Calculated properties

Task: estimate the r2SCAN meta-GGA result for the hafnium oxide (100) surface (P4_2/nmc) (3.6 Å slab) (remark: doubtful: the cells may differ in a second way, such as a distortion that only some of them made, so their differences needn't come from the stated change).
Answer: average nearest-neighbour interatomic distance 1.977 Å, slab thickness between the outermost nuclei 1.870 Å and minimum distance between any two atoms 1.977 Å

Q: What does r2SCAN meta-GGA give for the Au4Cu5Zn (110) surface (C2/m) (11.2 Å slab)?
A: The average nearest-neighbour interatomic distance is 2.598 Å, the slab thickness between the outermost nuclei is 10.29 Å and the minimum distance between any two atoms is 2.518 Å.

Task: estimate the rVV10 result for a sheet of TlGeF2Br (P2_1/m) (2 ML).
Answer: average nearest-neighbour interatomic distance 2.246 Å, geometric thickness (center to center of the outermost atoms) 12.61 Å and average interlayer distance d 7.167 Å

Task: estimate the DFT (PBEsol) result for a (010) film of BeHg4Te5 (~9 Å thick, indexed on the ordered crystal's axes, outermost Te replaced by S).
Answer: average nearest-neighbour interatomic distance 2.465 Å, geometric thickness (center to center of the outermost atoms) 6.466 Å and substituent–host NN distance in the slab 2.060 Å

Q: What does r2SCAN meta-GGA give for the (11-20) surface of VZrCN (R-3m) (4.6 Å film)?
A: The average nearest-neighbour interatomic distance is 2.046 Å, the slab thickness between the outermost nuclei is 3.123 Å and the minimum distance between any two atoms is 1.930 Å.

Task: estimate the r2SCAN meta-GGA result for the (11-20) surface of Hf4AlC2Se (P-6m2) (8.3 Å film).
Answer: average nearest-neighbour interatomic distance 2.322 Å, slab thickness between the outermost nuclei 7.703 Å and minimum distance between any two atoms 2.164 Å

Task: estimate the r2SCAN meta-GGA result for the AuAgIn (110) surface (I4mm) (12.6 Å slab).
Answer: average nearest-neighbour interatomic distance 2.903 Å, slab thickness between the outermost nuclei 10.56 Å and minimum distance between any two atoms 2.879 Å

Task: estimate the r2SCAN meta-GGA result for the ordered Hf0.5Ti0.5Pd2Al (11-20) surface (P-6m2) (8.4 Å slab).
Answer: average nearest-neighbour interatomic distance 2.555 Å, slab thickness between the outermost nuclei 6.366 Å and minimum distance between any two atoms 2.474 Å

Task: estimate the HSE06 hybrid DFT result for the La2NSeF (110) surface (C2/m) (3.8 Å slab).
Answer: average nearest-neighbour interatomic distance 2.352 Å, slab thickness between the outermost nuclei 3.515 Å and minimum distance between any two atoms 2.094 Å

Task: estimate the HSE06 hybrid DFT result for the (11-20) surface of ZnInPS (R3m) (8.0 Å film).
Answer: average nearest-neighbour interatomic distance 2.381 Å, slab thickness between the outermost nuclei 6.843 Å and minimum distance between any two atoms 2.335 Å

Task: estimate the HSE06+D3 result for a sheet of Ti2PdS6 (P-1) (3 ML).
Answer: average nearest-neighbour interatomic distance 2.280 Å, geometric thickness (center to center of the outermost atoms) 14.82 Å and average interlayer distance d 5.686 Å

Q: What does DFT (PBEsol) give for a (10-11) film of LaCu2P2 (~12 Å thick, indexed on the ordered crystal's axes, outermost La replaced by Hf)?
A: The average nearest-neighbour interatomic distance is 2.401 Å, the geometric thickness (center to center of the outermost atoms) is 8.952 Å and the substituent–host NN distance in the slab is 2.542 Å.

Q: What does r2SCAN meta-GGA give for the ordered Cd0.2Hg0.8Se0.6Te0.4 (100) surface (Imm2) (8.9 Å slab)?
A: The average nearest-neighbour interatomic distance is 2.653 Å, the slab thickness between the outermost nuclei is 7.713 Å and the minimum distance between any two atoms is 2.589 Å.

Task: estimate the r2SCAN meta-GGA result for the Nb2CoAl3 (10-10) surface (P6_3/mmc) (8.9 Å slab).
Answer: average nearest-neighbour interatomic distance 2.559 Å, slab thickness between the outermost nuclei 7.476 Å and minimum distance between any two atoms 2.403 Å

Task: estimate the DFT (PBEsol) result for the NiCu (10-10) surface (P6_3/mmc) (4.3 Å slab).
Answer: average nearest-neighbour interatomic distance 2.378 Å, slab thickness between the outermost nuclei 2.858 Å and minimum distance between any two atoms 2.337 Å

Q: What does HSE06 hybrid DFT give for the (11-20) surface of CdZn2S2Se (R3m) (9.8 Å film)?
A: The average nearest-neighbour interatomic distance is 2.372 Å, the slab thickness between the outermost nuclei is 8.932 Å and the minimum distance between any two atoms is 2.249 Å.